{"compound": "Si–H bond oxidation by peracetic acid (PAA) in water for the SiH(GeH3)(OH)-H cluster model of SiGe", "system": "3 additional explicit water molecules, 1 M etchant, stepwise oxidation", "method": "PBE0-D3(BJ)/SMD//B3LYP-D4", "remark": "this method missed its lab check", "Gibbs energy of the reactant complex relative to the separated reactants (25 °C) [kJ/mol]": 14.3, "Gibbs energy of the first intermediate relative to the separated reactants (adduct, 25 °C) [kJ/mol]": 61.2, "Gibbs energy of the second intermediate relative to the separated reactants (adduct, 25 °C) [kJ/mol]": 35.3, "Gibbs energy of the third transition state relative to the separated reactants (H-O forms, Si-H breaks, O-O breaks and 3 H transfers, 25 °C) [kJ/mol]": 88.7, "Gibbs energy of the product complex relative to the separated reactants (25 °C) [kJ/mol]": -428.0}
{"compound": "reaction in water of the HF2⁻ anion with the silicon nitride model compound Si(NH2)2(OH)-NHSiH3 to break the Si–N bond", "system": "no added explicit water, 1 mol L⁻¹ etchant, associative reaction path", "method": "r2SCAN-D4/SMD//B3LYP-D4", "remark": "this method missed its lab check; with so few waters the separated reactants lie too high, so the etchant seems too reactive", "Gibbs energy of the reactant complex relative to the separated reactants (25 °C) [kJ/mol]": 0.7, "Gibbs energy of the first transition state relative to the separated reactants (Si-F forms, 25 °C) [kJ/mol]": 55.4, "Gibbs energy of the first intermediate relative to the separated reactants (adduct, 25 °C) [kJ/mol]": -21.2, "Gibbs energy of the second transition state relative to the separated reactants (H transfer, 25 °C) [kJ/mol]": 55.0, "Gibbs energy of the second intermediate relative to the separated reactants (adduct, 25 °C) [kJ/mol]": 11.9, "Gibbs energy of the product complex relative to the separated reactants (25 °C) [kJ/mol]": -39.9}
{"compound": "Si–H bond-breaking reaction of the model silicon cluster Si(SiH3)3-H with OH⁻ in water", "system": "A-type (associative) path, +1 explicit H2O, 1 M etchant", "method": "ωB97M-V/C-PCM//B3LYP-D4", "remark": "this method missed its lab check; with so few waters the separated reactants lie too high, so the etchant seems too reactive", "Gibbs energy of the reactant complex relative to the separated reactants (25 °C) [kJ/mol]": 33.2, "Gibbs energy of the first transition state relative to the separated reactants (Si-O forms, 25 °C) [kJ/mol]": 16.4, "Gibbs energy of the intermediate relative to the separated reactants (adduct, 25 °C) [kJ/mol]": -13.5, "Gibbs energy of the second transition state relative to the separated reactants (Si-H breaks and H transfer, 25 °C) [kJ/mol]": 32.1, "Gibbs energy of the product complex relative to the separated reactants (25 °C) [kJ/mol]": -72.7}
{"compound": "the aqueous cleavage of the Si-Sb bond of Si(OH)3-SbH2 (a cluster model of antimony-doped silicon) by OH⁻", "system": "3 further explicit waters, etchant at 1 mol/L, associative path", "method": "ωB97M-V/C-PCM//B3LYP-D4", "remark": "this method missed its lab check", "Gibbs energy of the reactant complex relative to the separated reactants (25 °C) [kJ/mol]": -24.1, "Gibbs energy of the first transition state relative to the separated reactants (Si-O forms, 25 °C) [kJ/mol]": 29.4, "Gibbs energy of the first intermediate relative to the separated reactants (adduct, 25 °C) [kJ/mol]": -14.5, "Gibbs energy of the second intermediate relative to the separated reactants (with the bond broken and a new group on the center, 25 °C) [kJ/mol]": -83.9, "Gibbs energy of the third transition state relative to the separated reactants (H transfer, 25 °C) [kJ/mol]": -46.2, "Gibbs energy of the product complex relative to the separated reactants (25 °C) [kJ/mol]": -84.2}